Task: estimate the DFT-PBEsol result for the cobalt interstitial (Co_{i}) in 3C-silicon carbide in F-43m (charge state -1).
Answer: distance from Co to C (the 4 nearest C) 1.99 Å, stretching force constant between Co and C (the 4 nearest C) 10.0 eV/Å², distance from Co to Si (the 6 nearest Si) 2.24 Å and stretching force constant between Co and Si (the 6 nearest Si) 4.9 eV/Å²